Simulation summary

When GaPtSi in F-43m is calculated with r2SCAN (remark: doubtful), the D(E) averaged from about 0.4 eV below to about 0.4 eV above E_F is 0.372 states/eV per atom.
When a neutral Sr vacancy in GaSrZn3 in I4mm (25-atom cell) is calculated with r²SCAN+SOC, the D(E) averaged from about 0.4 eV below to about 0.4 eV above E_F is 0.415 states/eV per atom.
We ran BEEF-vdW on a neutral Sc vacancy (next to 1 B and 5 Cl) in Sc4BBrCl4 in C2/m (30-atom cell) and found that its D(E) averaged from about 0.4 eV below to about 0.4 eV above E_F is 0.316 states/eV per atom.
We ran optPBE-vdW on Ca2In12PdPt in I4/mmm and found that its D(E) averaged from about 0.4 eV below to about 0.4 eV above E_F is 0.386 states/eV per atom and its energy relative to the composition-weighted average of CaPdIn6 and CaPtIn6 in their P4/mmm forms is 0.651 meV/atom.
We ran HSE06 on Ge on the Rh site in L10 RhV (1 in 16) and found that its D(E) averaged from about 0.4 eV below to about 0.4 eV above E_F is 0.673 states/eV per atom.
We ran mBEEF on Ge substituting for C in Ti3AlC2 in P63/mmc (1 in 16) and found that its D(E) averaged from about 0.4 eV below to about 0.4 eV above E_F is 0.315 states/eV per atom.
We ran PBEsol on Br substituting for As (6-fold site) in WAs2 in C2/m (12.5% Br) and found that its D(E) averaged from about 0.4 eV below to about 0.4 eV above E_F is 0.461 states/eV per atom.
When a neutral vanadium vacancy (7-fold site) in Se3V2 in C2/m (30-atom cell) is calculated with r²SCAN+D3(BJ) (remark: doubtful), the D(E) averaged from about 0.4 eV below to about 0.4 eV above E_F is 0.381 states/eV per atom, the spin polarisation in the vicinity of the Fermi level is -8.22 %, the net spin magnetisation per cell is 4.804 μ_B and the highest spin moment of any atom is 1.421 μ_B.
When HgPPd5 in P4/mmm is calculated with optB88-vdW, the D(E) averaged from about 0.4 eV below to about 0.4 eV above E_F is 0.418 states/eV per atom.
We ran r²SCAN-L on Mo on the Y site (12-fold site) in Si3Y in I4/mmm (1 in 8) and found that its D(E) averaged from about 0.4 eV below to about 0.4 eV above E_F is 0.435 states/eV per atom.
When Sb substituting for P (site 2 of 2) in NaLiFe2P2 in P4mm (1 in 8) is calculated with r²SCAN+SOC, the D(E) averaged from about 0.4 eV below to about 0.4 eV above E_F is 0.551 states/eV per atom.
We ran HSE12s on a neutral vanadium-on-Nb antisite in C5NbTa3V in R3m (40-atom cell) and found that its D(E) averaged from about 0.4 eV below to about 0.4 eV above E_F is 0.312 states/eV per atom.
When Al4Fe5Si in P4/mmm is calculated with PBEsol (remark: doubtful), the D(E) averaged from about 0.4 eV below to about 0.4 eV above E_F is 1.019 states/eV per atom and the spin polarisation in the vicinity of the Fermi level is -45.93 %.
When URuGa5 in P4/mmm is calculated with r2SCAN, the D(E) averaged from about 0.4 eV below to about 0.4 eV above E_F is 0.615 states/eV per atom and the highest spin moment of any atom is 2.129 μ_B.
We ran r2SCAN on BaGe4Rh6 in P-6m2 and found that its D(E) averaged from about 0.4 eV below to about 0.4 eV above E_F is 0.399 states/eV per atom.
When RuTe2Zr6 in P31m is calculated with r2SCAN, the D(E) averaged from about 0.4 eV below to about 0.4 eV above E_F is 0.735 states/eV per atom.
When a neutral Si interstitial in Mg15Si in P-6m2 (48-atom cell) is calculated with TM, the D(E) averaged from about 0.4 eV below to about 0.4 eV above E_F is 0.405 states/eV per atom.
We ran HSE06 on Ba2PdSr2 in P4/mmm and found that its D(E) averaged from about 0.4 eV below to about 0.4 eV above E_F is 0.674 states/eV per atom.
We ran HISS on a neutral Al-on-Ca antisite (13-fold site) in Al2Ca3Ga4 in C2/m (27-atom cell) and found that its D(E) averaged from about 0.4 eV below to about 0.4 eV above E_F is 0.308 states/eV per atom.
When Zn substituting for Ga (3-fold site) in GaB3N2P2 in Cm (1 in 4) is calculated with r2SCAN, the D(E) averaged from about 0.4 eV below to about 0.4 eV above E_F is 0.035 states/eV per atom.
We ran optB88-vdW on Na substituting for Sr in Ba4SrCa3 in P4/mmm (1 in 4) and found that its D(E) averaged from about 0.4 eV below to about 0.4 eV above E_F is 1.402 states/eV per atom.
We ran HSE03 on Pt on the Ir site (site 2 of 3) in CoIr2Mo in Amm2 (1 in 16) and found that its D(E) averaged from about 0.4 eV below to about 0.4 eV above E_F is 0.451 states/eV per atom, its spin polarisation in the vicinity of the Fermi level is 21.79 %, its net spin magnetisation per cell is 14.19 μ_B and its highest spin moment of any atom is 2.081 μ_B.
We ran vdW-DF-C09 on Hg on the In site (14-fold site) in In3LaY2 in P4/mmm (1 in 12) and found that its D(E) averaged from about 0.4 eV below to about 0.4 eV above E_F is 0.666 states/eV per atom.
When Hf substituting for Y in YPdZn in P31m (1 in 9) is calculated with r²SCAN+SOC, the D(E) averaged from about 0.4 eV below to about 0.4 eV above E_F is 0.635 states/eV per atom.
We ran TM on In on the Nb site in Nb3Te4 in P6_3/m (1 in 18) and found that its D(E) averaged from about 0.4 eV below to about 0.4 eV above E_F is 0.445 states/eV per atom.
We ran HSE06 on a neutral Hf-on-Ga antisite in GaHf4N2Sn in P-6m2 (32-atom cell) and found that its D(E) averaged from about 0.4 eV below to about 0.4 eV above E_F is 0.316 states/eV per atom.
When a neutral La vacancy in AgLa2Ni4P3 in P-4m2 (30-atom cell) is calculated with optB88-vdW, the D(E) averaged from about 0.4 eV below to about 0.4 eV above E_F is 0.592 states/eV per atom.
We ran r2SCAN on W on the Mo site (site 2 of 2) in Mo3S8Zr in P-6m2 (1 in 9) and found that its D(E) averaged from about 0.4 eV below to about 0.4 eV above E_F is 0.133 states/eV per atom.
We ran optB88-vdW on AsGaIn2P2 in P-3m1 and found that its D(E) averaged from about 0.4 eV below to about 0.4 eV above E_F is 0.465 states/eV per atom.
We ran HISS on a neutral Li vacancy in LiZr3 in I4/mmm (32-atom cell) and found that its D(E) averaged from about 0.4 eV below to about 0.4 eV above E_F is 0.911 states/eV per atom.
When Ni on the Rh site in CoLa6Rh in R-3 (1 in 4) is calculated with PBEsol, the D(E) averaged from about 0.4 eV below to about 0.4 eV above E_F is 1.228 states/eV per atom.
When a neutral Hf vacancy in HfTiIr4Zn2 in P4/mmm (32-atom cell) is calculated with r2SCAN, the D(E) averaged from about 0.4 eV below to about 0.4 eV above E_F is 0.306 states/eV per atom.